Q: What does r²SCAN, without spin-orbit coupling, over all directions give for Sr4HfN4 [P-1, No. 2]?
A: The electron effective mass is 0.39 m₀.

Q: What does Boltzmann equation in the hybrid HSE06 give for TlLaS2 [R-3m] (temperature: 300)?
A: The average lattice thermal conductivity at room temperature from the Boltzmann transport equation (HSE06) is 1.14 W/(m·K), the phonon thermal conductivity κ_ph in the direction where it is lowest, from the Boltzmann equation with HSE06 at room temperature is 0.57 W/(m·K), the lattice thermal conductivity anisotropy ratio κ_max/κ_min at room temperature (BTE, HSE06) is 2.53, the HSE06-BTE average phonon linewidth normalized by frequency at room temperature is 6.18 % and the HSE06 BTE fraction of phonon thermal conductivity arising from intermode tunneling at room temperature is 7.52 %.